First-principles data

- C8H4FN3O3 [P-1]: r²SCAN+rVV10 shifted to the HSE06 gap onset of direct absorption at 1 per μm 3.22 eV, computed onset above band gap 0.13 eV, onset of direct absorption at 10 per μm 3.31 eV, direct absorption at 589 nm 0.00 per μm, efficiency of an ideal solar cell 0.5 μm thick by direct absorption 2.6 %
- CsRbFeCl4 [P-1]: r²SCAN+U+rVV10 shifted to the HSE06 gap onset of direct absorption at 1 per μm 3.94 eV, computed onset above band gap 0.29 eV, onset of direct absorption at 10 per μm 5.79 eV, direct absorption at 589 nm 0.00 per μm, efficiency of an ideal solar cell 0.5 μm thick by direct absorption 0.1 %
- CsK2Mn(PO4)2 [C2/m]: r²SCAN+U shifted to the HSE06 gap onset of direct absorption at 1 per μm 3.51 eV, computed onset above band gap 0.04 eV, onset of direct absorption at 10 per μm 3.59 eV, direct absorption at 589 nm 0.00 per μm, efficiency of an ideal solar cell 0.5 μm thick by direct absorption 1.2 %
- C12H18Cd3N12O2S4 [P-1]: r²SCAN+rVV10 shifted to the HSE06 gap onset of direct absorption at 1 per μm 4.72 eV, computed onset above band gap 0.07 eV, onset of direct absorption at 10 per μm 5.14 eV, direct absorption at 589 nm 0.00 per μm, efficiency of an ideal solar cell 0.5 μm thick by direct absorption 0.0 %
- C11H12ClNO4 [P-1]: r²SCAN+rVV10 shifted to the HSE06 gap onset of direct absorption at 1 per μm 3.22 eV, computed onset above band gap 0.02 eV, onset of direct absorption at 10 per μm 3.29 eV, direct absorption at 589 nm 0.00 per μm, efficiency of an ideal solar cell 0.5 μm thick by direct absorption 2.5 %
- K5AuBr4 [C2/m]: r²SCAN+rVV10 shifted to the HSE06 gap onset of direct absorption at 1 per μm 4.00 eV, computed onset above band gap 0.00 eV, onset of direct absorption at 10 per μm 4.00 eV, direct absorption at 589 nm 0.00 per μm, efficiency of an ideal solar cell 0.5 μm thick by direct absorption 0.0 %
- K2UMoO6(IO3)2 [P21/c]: r²SCAN shifted to the HSE06 gap onset of direct absorption at 1 per μm 4.03 eV, computed onset above band gap 0.16 eV, onset of direct absorption at 10 per μm 4.36 eV, direct absorption at 589 nm 0.00 per μm, efficiency of an ideal solar cell 0.5 μm thick by direct absorption 0.0 %
- NaY(PO4)F [C2/m]: r²SCAN shifted to the HSE06 gap onset of direct absorption at 1 per μm 8.09 eV, computed onset above band gap 0.58 eV, onset of direct absorption at 10 per μm 8.22 eV, direct absorption at 589 nm 0.00 per μm, efficiency of an ideal solar cell 0.5 μm thick by direct absorption 0.0 %
- SrBiO2Br [Cmcm]: r²SCAN shifted to the HSE06 gap+SOC onset of direct absorption at 1 per μm 4.47 eV, computed onset above band gap 0.45 eV, onset of direct absorption at 10 per μm 4.74 eV, direct absorption at 589 nm 0.00 per μm, efficiency of an ideal solar cell 0.5 μm thick by direct absorption 0.0 %
- thulium vanadate (TmVO4) [I41/amd]: r²SCAN shifted to the HSE06 gap (remark: 4f levels left out) onset of direct absorption at 1 per μm 4.84 eV, computed onset above band gap 0.37 eV, onset of direct absorption at 10 per μm 5.23 eV, direct absorption at 589 nm 0.00 per μm, efficiency of an ideal solar cell 0.5 μm thick by direct absorption 0.0 %
- ordered Sr0.5Ca0.5HfO3 [Imm2]: r²SCAN shifted to the HSE06 gap onset of direct absorption at 1 per μm 6.14 eV, computed onset above band gap 0.38 eV, onset of direct absorption at 10 per μm 6.42 eV, direct absorption at 589 nm 0.00 per μm, efficiency of an ideal solar cell 0.5 μm thick by direct absorption 0.0 %
- AlAsS4 [P-42c]: r²SCAN+rVV10 shifted to the HSE06 gap onset of direct absorption at 1 per μm 3.36 eV, computed onset above band gap 0.28 eV, onset of direct absorption at 10 per μm 3.47 eV, direct absorption at 589 nm 0.00 per μm, efficiency of an ideal solar cell 0.5 μm thick by direct absorption 1.8 %
- Rb2HCl [R-3m]: r²SCAN+rVV10 shifted to the HSE06 gap onset of direct absorption at 1 per μm 4.94 eV, computed onset above band gap 0.42 eV, onset of direct absorption at 10 per μm 5.11 eV, direct absorption at 589 nm 0.00 per μm, efficiency of an ideal solar cell 0.5 μm thick by direct absorption 0.0 %
- Bi3O4F [P2/c]: r²SCAN shifted to the HSE06 gap onset of direct absorption at 1 per μm 3.68 eV, computed onset above band gap 0.33 eV, onset of direct absorption at 10 per μm 4.45 eV, direct absorption at 589 nm 0.00 per μm, efficiency of an ideal solar cell 0.5 μm thick by direct absorption 0.6 %
- Ca2MoO4F [C2/m]: r²SCAN+U shifted to the HSE06 gap onset of direct absorption at 1 per μm 3.13 eV, computed onset above band gap 0.38 eV, onset of direct absorption at 10 per μm 3.44 eV, direct absorption at 589 nm 0.00 per μm, efficiency of an ideal solar cell 0.5 μm thick by direct absorption 3.7 %
- CdFe2Br8 [C2/m]: r²SCAN+U+rVV10 shifted to the HSE06 gap onset of direct absorption at 1 per μm 2.84 eV, computed onset above band gap 0.11 eV, onset of direct absorption at 10 per μm 2.93 eV, direct absorption at 589 nm 0.00 per μm, efficiency of an ideal solar cell 0.5 μm thick by direct absorption 6.5 %
- cobalt orthosilicate (Co2SiO4) [Pnma]: r²SCAN+U shifted to the HSE06 gap onset of direct absorption at 1 per μm 4.42 eV, computed onset above band gap 0.28 eV, onset of direct absorption at 10 per μm 5.68 eV, direct absorption at 589 nm 0.00 per μm, efficiency of an ideal solar cell 0.5 μm thick by direct absorption 0.0 %
- In2CrF6 [P-1]: r²SCAN+U shifted to the HSE06 gap onset of direct absorption at 1 per μm 2.93 eV, computed onset above band gap 0.09 eV, onset of direct absorption at 10 per μm 4.91 eV, direct absorption at 589 nm 0.00 per μm, efficiency of an ideal solar cell 0.5 μm thick by direct absorption 5.2 %
- TlNdBr4 [C2/c]: r²SCAN+rVV10 shifted to the HSE06 gap (remark: 4f levels left out) onset of direct absorption at 1 per μm 4.62 eV, computed onset above band gap 0.16 eV, onset of direct absorption at 10 per μm 4.69 eV, direct absorption at 589 nm 0.00 per μm, efficiency of an ideal solar cell 0.5 μm thick by direct absorption 0.0 %
- C15H13ClN4O4 [P-1]: r²SCAN+rVV10 shifted to the HSE06 gap onset of direct absorption at 1 per μm 3.71 eV, computed onset above band gap 0.08 eV, onset of direct absorption at 10 per μm 3.86 eV, direct absorption at 589 nm 0.00 per μm, efficiency of an ideal solar cell 0.5 μm thick by direct absorption 0.5 %
- K2CrCl3F [Immm]: r²SCAN+U shifted to the HSE06 gap onset of direct absorption at 1 per μm 3.36 eV, computed onset above band gap 0.72 eV, onset of direct absorption at 10 per μm 3.43 eV, direct absorption at 589 nm 0.00 per μm, efficiency of an ideal solar cell 0.5 μm thick by direct absorption 1.4 %
- RbLi2SbI6 [R-3]: r²SCAN shifted to the HSE06 gap+SOC onset of direct absorption at 1 per μm 3.06 eV, computed onset above band gap 0.11 eV, onset of direct absorption at 10 per μm 3.06 eV, direct absorption at 589 nm 0.00 per μm, efficiency of an ideal solar cell 0.5 μm thick by direct absorption 3.7 %
- Rb2MnS2 [Ibam]: r²SCAN+rVV10 shifted to the HSE06 gap onset of direct absorption at 1 per μm 3.68 eV, computed onset above band gap 0.23 eV, onset of direct absorption at 10 per μm 4.05 eV, direct absorption at 589 nm 0.00 per μm, efficiency of an ideal solar cell 0.5 μm thick by direct absorption 0.6 %
- C6H4Cl8N2P4 [P21/c]: r²SCAN+rVV10 shifted to the HSE06 gap onset of direct absorption at 1 per μm 4.35 eV, computed onset above band gap 0.09 eV, onset of direct absorption at 10 per μm 4.65 eV, direct absorption at 589 nm 0.00 per μm, efficiency of an ideal solar cell 0.5 μm thick by direct absorption 0.0 %